Simulation summary

Within RPBE//r2SCAN+rVV10, the reaction HBr(g) → HBr(surface, split or whole) on previously adsorbate-free (110) face of rutile-structure TiO2 loaded with 5.2 HBr per square nanometer (1.15 nm² cell) (remark: not checked against measurements; a rebuilt layer, which a real surface needn't reach; sensitive to the slab's thickness) is found to have a coverage-averaged reaction energy, 0 → this coverage of -0.18 eV and an interval-averaged reaction energy (coverage from 3.5/nm² to the current coverage) of 0.40 eV. Within harmonic transition-state theory on optB88-vdW//rev-vdW-DF2, cleavage of adsorbed cyclo[CH(SiI3)CHCHCHCH] into adsorbed cyclopentadienyl and adsorbed SiI3 on the Si-terminated Mo5Si3(110) surface (remark: the same calculation in rev-vdW-DF2 missed its lab check on barriers; the barrier may be far too high, as the path may not begin at the reactant's lowest pose; DFT didn't follow the whole path) is found to have a log10 of the rate constant of the forward reaction in s⁻¹ at 200 °C of 6.0, a log10 of the rate constant of the forward reaction in s⁻¹ at 300 °C of 7.6, a log10 of the rate constant of the forward reaction in s⁻¹ at 400 °C of 8.6, a base-10 logarithm of the per-site reverse rate constant in s⁻¹ at 300 °C and unit coverages of 1.3 and a log10 of the reactive sticking coefficient at 300 °C of 0.0. Within HSE06-D3(BJ)//r2SCAN+rVV10, the etch step (*Ge)(*GeH)2GeH + H2(g) → (*GeH)2GeH2 + *GeH (H2 breaking the Ge-Ge back bond) on (110)-oriented germanium in which every top surface atom carries one H atom (1.36 nm² cell) (remark: its k-points omit Γ, so the gap may be too wide) is found to have a theoretical electronic gap of the starting thin slab model, counting surface states of 2.47 eV, a slab HOMO energy vs. vacuum before the reaction step of -5.14 eV, a slab conduction band minimum (CBM) including surface states, relative to vacuum, before reaction of -2.68 eV, a theoretical HOMO–LUMO gap of the thin slab at the transition state, including surface states of 1.79 eV and a theoretical bandgap of the thin slab with surface states in the adsorbed-product configuration of 2.49 eV. Within PBEsol ΔSCF on r2SCAN+rVV10 geometries, a Ga atom (bonded to 2 C and Cl, and to O of the surface) of intact adsorbed GaMe2Cl on (101)-oriented α-cristobalite SiO2 with a single-silanol surface concentration of 4.9 × 10¹⁴ cm⁻² (coverage 0.61 per nm²) (remark: not checked against measurements) is found to have a core-level Ga 2p3/2 binding-energy shift (relative to Ga bonded to 2 C and Cl in gaseous GaMe2Cl) of -1.10 eV.